DFT results

| crystal | space group | system | theory | remark | result |
|---|---|---|---|---|---|
| orthorhombic ordered PtGe0.5Si0.5 | Pmn2_1 | (100) slab, slab thickness = 5.4 Å | DFT (LDA) | doubtful: it includes the strain energy of another functional's geometry | surface energy σ 1.59 J/m2 |
| hexagonal Pt2Si3 | P6_3/mmc | (0001) slab, slab thickness = 12.1 Å | DFT-PBE | - | work function 4.38 eV |
| hexagonal scandium monophosphide | P6_3/mmc | (11-20) slab, slab thickness = 3.7 Å | DFT-PBEsol | - | mean NN distance 2.506 Å; slab thickness between the outermost nuclei 2.197 Å; minimum interatomic distance 2.505 Å |
| PtPd2 | I4/mmm | (001) surface, 11.9 Å film | DFT (r2SCAN) | - | work function 5.03 eV |
| orthorhombic Ti4Ta2HfVSi8 | Cmmm | - | DFT-PBEsol | - | average nearest-neighbor distance around Hf (CN = 12) 2.805 Å |
| monoclinic VW2Ge6 | C2/m | - | MACE-MPA-0 (machine-learned potential) | - | Debye temperature derived from elastic moduli 453.8 K |
| Al2PSb | R3m | (11-20) surface, 14.4 Å film | DFT-PBEsol | - | electron affinity χ 4.56 eV |
| tetragonal copper monoxide | P4_2/mmc | neutral interstitial N, Cu-rich limit, 32-atom supercell | PET-OMAD-S (machine-learned potential) | - | defect formation enthalpy ΔHf 2.46 eV |
| trigonal TiMoAl10 | P312 | neutral Ti on the Al site (site 4 of 5), supercell size: 36 atoms, reference: pure elements | DFT-PBEsol | doubtful: it includes the strain energy of another functional's geometry | defect formation enthalpy ΔHf -0.74 eV |
| monoclinic ordered Zr0.5Ti0.5S3 | Pm | 2D sheet, 1-layer | DFT (LDA) | doubtful: it includes the strain energy of another functional's geometry | E_f -1.26 eV atom⁻¹ |
| C15 TaV2 | - | neutral interstitial H, supercell size: 24 atoms | DFT (r2SCAN) | - | average DOS within approximately ±0.4 eV of the Fermi level 1.232 states/eV per atom |
| CdHg3S2Te2 | Cmm2 | - | DFT (LDA) | - | bulk modulus 54 GPa |
| monoclinic ordered WS0.5Se1.5 | P2_1/m | 2D sheet, 1-layer | PBE+D3(BJ) | doubtful | electron affinity χ 3.36 eV |
| hexagonal tantalum(III) nitride | P-6m2 | Hf incorporated on the Ta sublattice, 5.56% Hf-doped, under -2.4% (0001) epitaxial strain | r2SCAN+SOC | - | average DOS within approximately ±0.4 eV of the Fermi level 0.121 states/eV per atom |
| In2ScGaAl4N8 | Cm | - | DFT-PBE | - | CBM effective mass 0.23 mₑ |
| Nb2SbO7F | Amm2 | - | SevenNet-0 (machine-learned potential) | - | highest phonon frequency at q = 0 for the cell used in the calculation 804.7 cm-1 |